With N12, we obtain for MgHg4STe4 [I-4m2] a lowest optical phonon at the zone centre (negative if imaginary) of 10.14 cm⁻¹.
With PBEsol, we obtain for Be2Zn4S2Te3Se [C2] a longitudinal speed of sound in a polycrystal of 4.555 km/s, a transverse speed of sound in a polycrystal of 2.480 km/s and an elastic Debye temperature of 294.2 K.
Calculations on YNiRh [P-6m2] with LDA (remark: doubtful: the average over energy may be far from the value at the Fermi level itself, and can even change the other way) yield a density of states within about 0.2 eV of the Fermi level of 0.518 states/eV per atom.
Calculations on TaAu6Al [P4/mmm] with PBEsol yield a volume of 17.0 Å³/atom.